Calculated properties

Calculations on Ho2Sc3Se6 (C2/m) with r²SCAN yield a density ρ of 6.11 g/cm³, a formation energy with respect to competing phases of 0 meV per atom and a density of states at the Fermi energy of 0.45 per eV per atom.

With r2SCAN+rVV10, we obtain for Sc2S3 (discandium trisulfide) (P21/m) a mean atomic volume of 21.1 Å^3/atom.

Calculations on Ti3GeO8(110) surface (C222) with r²SCAN yield an E_surf of 1.02 J/m^2.

With r²SCAN, we obtain for Ir2AlSi (P4/mmm) a mean atomic volume of 13.4 Å^3/atom.

With HSE06, we obtain for ThTe2 (P-3m1) a computed Eg (direct) of 2.25 eV and a computed energy gap including spin-orbit interaction of 1.74 eV.

With r²SCAN, we obtain for Cs12Ag6Bi5AuCl36(13-1) surface (C2/m) an E_vac − E_VBM of 5.62 eV.

With r²SCAN, we obtain for Cr5B4 (Immm) a mean atomic volume of 8.7 Å^3/atom.

Calculations on KBa7Sr7Gd(O2)16 (P1) with r²SCAN (remark: the magnetic order is undecided) yield a largest atom-resolved magnetic moment of 6.86 μB, a μ0M of 0.11 T and a lowest energy among non-FM spin configurations, referenced to FM of 0.0 meV per magnetic atom.

With r²SCAN, we obtain for Zr3Pt2N2(10-17) surface (R-3m) a vacuum work function of 3.31 eV.

With r²SCAN, we obtain for Sc5Ta2N5 (I4/mmm) a computed energy gap of 0.00 eV.

Calculations on Li11Mg2Ga5Al6O24 (C2/m) with r²SCAN yield a K0 of 153 GPa.

With r2SCAN+rVV10, we obtain for Pb2Bi2O4Se(001) surface (I4/mmm) an E_surf of 0.20 J/m^2.